{"compound": "NF3 (trifluoramine)", "space_group": "#2", "system": "(010) facet", "method": "r2SCAN+rVV10", "VBM depth below vacuum [eV]": 8.81}